{"compound": "YPt2Al", "space_group": "#166", "system": "(11-20) facet, film thickness 8.7 Å", "method": "DFT (r2SCAN)", "average nearest-neighbor distance ⟨dNN⟩ [Å]": 2.636, "slab thickness between the outermost nuclei [Å]": 6.434, "shortest interatomic distance [Å]": 2.531}
{"compound": "Ga3AlNAs3", "space_group": "Pmm2", "method": "GFN1-xTB (tight binding)", "average volume per atom [Å^3/atom]": 20}